K<sub>4</sub>O<sub>19</sub>S<sub>4</sub>V<sub>2</sub> in P-1; r2SCAN with spin–orbit coupling; valence-band spin splitting: 0.00 meV; valence-band spin-splitting constant: 0.00 eV Å; conduction-band spin splitting Δ<sub>c</sub>: 0.00 meV; coefficient α of the linear-in-k spin splitting in the conduction band: 0.00 eV Å
Cu<sub>5</sub>Ga<sub>2</sub>Pt in Pbam; r2SCAN meta-GGA; density of states at the Fermi energy including spin-orbit interaction: 0.31 per eV per atom
Co<sub>2</sub>NiRh in I4/mmm; r2SCAN meta-GGA; Co 3d orbital occupancy per atom: 7.6; centroid of the occupied Co 3d PDOS (E<sub>F</sub> = 0): -3.09 eV; Ni 3d orbital occupancy per atom: 8.8; centroid of the occupied Ni 3d PDOS (E<sub>F</sub> = 0): -2.24 eV; Rh 4d orbital occupancy per atom: 8.4; centroid of the occupied Rh 4d PDOS (E<sub>F</sub> = 0): -3.21 eV
CaGa<sub>2</sub>PdSi in Cmcm; r2SCAN meta-GGA; G-modulus: 35.0 GPa; Young's modulus (Y): 92.6 GPa; Poisson ratio: 0.32; crystallographic density D<sub>x</sub>: 5.65 g/cm³; modulus of hydrostatic compression: 86.9 GPa; universal anisotropy: 0.98
Ba3Pt8Cu in R3m; r2SCAN meta-GGA; volume: 20.3 Å³ per atom
Mo<sub>4</sub>NbW in Cmmm; r2SCAN meta-GGA; interband imaginary permittivity ε″ at 3 eV: 23; interband imaginary permittivity ε″ at 5 eV: 22
K4Y3MnTe8 in R-3m; r2SCAN+rVV10; average Bader volume of K: 22.3 Å3; average Bader volume of Y: 16.4 Å3; average Bader volume of Mn: 14.5 Å3; average Bader volume of Te: 48.9 Å3
RbBBr4 in Cmcm; r2SCAN+rVV10; B NQCC (absolute value): 0.076 MHz; highest B NQR frequency: 0.039 MHz
NaAl(SeO4)2 in C2/m; r2SCAN meta-GGA; Al NQCC (absolute value): 3.33 MHz; highest Al NQR frequency: 0.949 MHz; main component V<sub>zz</sub> of the EFG tensor at Se: -6.72 ×10²¹ V/m²; EFG asymmetry parameter η at the Se site: 0.37
Ge1 Hg1 O6 W1 in P312; r2SCAN with spin–orbit coupling; valence-band spin splitting: 24 meV; conduction-band spin splitting Δ<sub>c</sub>: 180 meV
NbOTiZr<sub>2</sub> in P4/mmm; r2SCAN meta-GGA; ΔE<sub>f</sub>: -1.15 eV/atom
AsErPd in Pnma; r2SCAN meta-GGA; real part of the relative permittivity at 633 nm: 16; optical dielectric constant (imaginary part, 633 nm): 18
Br<sub>7</sub>Hf<sub>3</sub>Te in Cm; r2SCAN+rVV10; occupied Br 4p band centre relative to the VBM: -4.25 eV
BaCuAgGe2 in I-4m2; r2SCAN meta-GGA; ΔE<sub>f</sub>: -0.32 eV/atom
CdSiTe<sub>4</sub>Tl<sub>2</sub> in I-42m; r2SCAN+rVV10; electron band mass: 0.52 mₑ
C<sub>8</sub>H<sub>4</sub>O<sub>4</sub>Zn in P2<sub>1</sub>/c; r2SCAN+rVV10; elastic modulus c<sub>11</sub>: 33.6 GPa; elastic modulus c<sub>12</sub>: 15.1 GPa; elastic modulus c<sub>13</sub>: 18.2 GPa; elastic modulus c<sub>22</sub>: 24.8 GPa; elastic modulus c<sub>23</sub>: 11.5 GPa; elastic modulus c<sub>33</sub>: 28.6 GPa